{"compound": "PbSnSb₂O₄ICl", "space_group": "Cm", "system": "2 + 2 superlattice", "method": "PBEsol", "elastic Debye temperature θ_D [K]": 227.4}
{"compound": "ordered Hf₀.₅Zr₀.₅NiAuAl", "space_group": "P3m1", "system": "1 + 1 superlattice", "method": "PET-OMat-S (machine-learned potential)", "elastic Debye temperature θ_D [K]": 303.6}
{"compound": "RhTa₆Sb", "space_group": "Pm3̄", "system": "1 + 1 superlattice", "method": "MACE-MPA-0 (machine-learned potential)", "elastic Debye temperature θ_D [K]": 296.7}
{"compound": "BaSrRuNbO6", "space_group": "F-43m", "system": "1 + 1 superlattice", "method": "SevenNet-l3i5 (machine-learned potential)", "elastic Debye temperature θ_D [K]": 461.4}
{"compound": "Pt₂FeCr", "space_group": "Pmm2", "method": "MACE-MPA-0 (machine-learned potential)", "remark": "not the ground state", "elastic Debye temperature θ_D [K]": 310.5}
{"compound": "Pt2SnGeO2", "space_group": "Pc", "system": "1 + 1 superlattice", "method": "MACE-MPA-0 (machine-learned potential)", "elastic Debye temperature θ_D [K]": 259.9}
{"compound": "PtV₅", "space_group": "Cmmm", "method": "PET-OMat-S (machine-learned potential)", "elastic Debye temperature θ_D [K]": 403.0}
{"compound": "CoAgCu4", "space_group": "Amm2", "system": "1 + 1 superlattice", "method": "EAM (force field)", "elastic Debye temperature θ_D [K]": 246.1}
{"compound": "ordered AlAs₀.₅P₀.₅", "space_group": "P6̄m2", "system": "1 + 1 superlattice", "method": "GFN1-xTB (tight binding)", "elastic Debye temperature θ_D [K]": 354.8}
{"compound": "Sc2Ag2Cu2InGa", "space_group": "P-4m2", "system": "1 + 1 superlattice", "method": "HSE12", "elastic Debye temperature θ_D [K]": 282.6}
{"compound": "ordered LaPd₂SbAs₀.₅P₀.₅", "space_group": "P4̄m2", "system": "1 + 1 superlattice", "method": "PET-OMat-S (machine-learned potential)", "elastic Debye temperature θ_D [K]": 219.4}
{"compound": "NiCrMo", "space_group": "Imma", "method": "PET-OMat-S (machine-learned potential)", "elastic Debye temperature θ_D [K]": 464.4}